DFT results

formula, space group, functional, mean distance between the arsenic site and the 4 closest atoms [Å]
AlAs4GaIn2, "Cm, monoclinic", DFT-PBEsol, 2.549
AsBiCs2O4, "C2, monoclinic", DFT-PBE, 1.997
As6Ga2In3Sc, "Cm, monoclinic", DFT-PBEsol, 2.577
AsBGa2N4, "Pm, monoclinic", DFT-PBE, 2.109
Al2As3In, "Cm, monoclinic", DFT-PBEsol, 2.518
Al5As8In3, "Cm, monoclinic", DFT-PBEsol, 2.524
AsNiS3, "C2/m, monoclinic", rev-vdW-DF2, 2.498
As2Mg3O8, "P21/c, monoclinic", DFT-PBE, 1.720
AlAs5Ga4, "Cm, monoclinic", DFT-PBE, 2.489
thortveitite-type As2Mg2O7, -, DFT-PBEsol, 1.709
As4Ga3In, "Pm, monoclinic", DFT-PBE, 2.541
Al5As6Ga, "Cm, monoclinic", DFT-PBEsol, 2.459